Calculated properties

* YZnGe(10-10) surface (space group P6₃/mmc), top layer half a plane of Y, then ZnGe: r2SCAN surface relaxation Δz of the outer Y atoms (relative to the slab center, outward positive) -0.32 angstrom
* TiSn₃O₈ (space group Immm), nitrogen on the oxygen site (N_O), 4h site at (0, 0.2, 0.5): r²SCAN with HSE06 band edges number of unpaired electrons in the +3 charge state 0.00, number of unpaired electrons in the +2 charge state 1, number of unpaired electrons in the +1 charge state 0.00, number of unpaired electrons in the 0 charge state 1, number of unpaired electrons in the -1 charge state 0.00
* Cu₃Sn (space group P6₃/mmc), neutral missing tin atom (v_Sn), Sn-rich growth conditions: r2SCAN (remark: ends as Cu on Sn's site beside a vacancy of Cu) formation enthalpy 0.90 eV
* RuP2O7 (space group P-1), (010) surface, ending in O over O, from the bulk band edges: r2SCAN VBM depth below vacuum 8.73 eV
* C₁₆H₁₄N₄O₆ (space group P2₁/c), fluorine on the oxygen site (F_O), Wyckoff 4e, x = 0.17, y = 0.14, z = 0.02: r²SCAN+rVV10 with HSE06 band edges E_ZPL (electron capture, initial charge 0) 1.39 eV, Franck–Condon shift for electron capture at charge 0 0.52 eV, average vibrational quantum for electron capture by a centre of charge 0 148 meV, classical nonradiative multiphonon (NMP) barrier for electron capture in charge state 0 0.36 eV, luminescence band maximum for radiative capture of an electron by the defect with charge 0 0.86 eV, 300 K emission peak width (FWHM) for capture of a CBM electron by the 0 charge state 0.66 eV
* YPd2Al (space group P63/mmc), (10-11) surface, ending in Al over Y: r2SCAN vacuum work function 3.39 eV
* Sb₂Te₃ (space group C2/m), nitrogen on the tellurium site (N_Te), Wyckoff position 4i (0.36, 0, 0.5), at the chemical potential limit that most favours the defect: r²SCAN+rVV10 with HSE06 band edges (remark: further charges may be stable) defect formation energy E^f for a mid-gap Fermi level 2.41 eV
* theta-Al₂O₃, silicon–silicon complex (Si_Al–Si_Al): r2SCAN metastable ε(2+/+) − E_v 4.83 eV, metastable ε(+/0) − E_v 4.05 eV, metastable ε(-/2-) − E_v 5.00 eV
* YTi0.375V0.625O3 (space group Pnma), random alloy: r²SCAN+U V/N 11.4 A^3/atom
* CuGeAsS (space group R3m), (10-11) surface, ending in half a plane of S over Cu: r2SCAN vacuum work function 5.48 eV
* YScO₃ (space group P6₃cm), chlorine on the oxygen site (Cl_O), multiplicity 6, Wyckoff letter c, fractional position 0.36, 0, 0.44: r²SCAN with HSE06 band edges (remark: further charges may be stable) number of unpaired electrons in the +1 charge state 0.00, number of unpaired electrons in the 0 charge state 1
* melilite-type Dy₂Be₂GeO₇(1 0 0) surface, top layer O, then Dy, from the bulk band edges: r2SCAN (remark: 4f levels left out) VBM depth below vacuum 6.55 eV